DFT results

Crystal & Case & Theory & Remark & Oxygen-17 quadrupolar coupling C_Q [MHz] \\
\hline
a-InGaZnO4 (cooling rate 3 K/ps) & O atom (bonded to 1 In, 1 Ga and 1 Zn; 3.52 Å from the defect) at an O vacancy holding two H (charge +2; as one H on metal and a hydroxyl; the missing O was bonded to 3 In and 1 Zn; nearest metals In at 2.1 Å, In at 2.1 Å, In at 2.6 Å, Zn at 2.7 Å and Ga at 3.2 Å) & HSE06 on r2SCAN geometries & such values missed their lab check; a learned potential made the glass & 3.30 \\